| crystal | space group | functional | sizes of the largest moments within atomic spheres (Fe) [μB] | sizes of the largest moments within atomic spheres (O) [μB] |
|---|---|---|---|---|
| monoclinic ZnFe₂Se₄O₁₂ | No. 7 | HSE06 | 4.04 | 0.11 |